First-principles data

r2SCAN+D3(BJ) gives GaBr [No. 12] (remark: without LO-TO splitting) an ω_max(Γ) of 333 cm-1.

PBEsol gives NbGa [No. 65] (remark: without LO-TO splitting) an ω_max(Γ) of 257 cm-1.

HSE06 gives RaSrSe2 [R-3m] (remark: without LO-TO splitting) an ω_max(Γ) of 140 cm-1.

r2SCAN gives AgCuZnGeTe4 [No. 82] (+1.5% equibiaxial strain in (001)) (remark: without LO-TO splitting) an ω_max(Γ) of 214 cm-1.